First-principles data

DD-PBE0 on HSE06 geometries run on monoclinic HfO2 (space group P21/c), In on Hf's site next to interstitial Cu, charge +1, spin 1/2, about C1 symmetry, nucleus: Cu with 4 O at 1.90 to 1.93 Å, 1 In at 2.51 Å and 1 Hf at 2.58 Å, part of the defect and with the most spin (remark: not checked against measurements) finished: nuclear quadrupole coupling constant e²qQ/h of ⁶³Cu = 21.9 MHz
DD-PBE0 on HSE06 geometries run on diamond cubic silicon, Sn–Cu complex (Sn_Si–Cu_i), charge 0, spin 1/2, about C2v symmetry, nucleus: Cu with 9 Si at 2.44 to 2.79 Å and 1 Sn at 2.77 Å, part of the defect and with the most spin (remark: not checked against measurements; probably depends on the cell's size) finished: nuclear quadrupole coupling constant e²qQ/h of ⁶³Cu = 4.10 MHz
r2SCAN on HSE06 geometries run on rutile GeO2 (space group P42/mnm), Cu on Ge's site, charge 0, spin 3/2, about Cs symmetry, nucleus: Cu with 6 O at 1.90 to 1.98 Å, part of the defect and with the most spin (remark: not checked against measurements) finished: nuclear quadrupole coupling constant e²qQ/h of ⁶³Cu = 2.85 MHz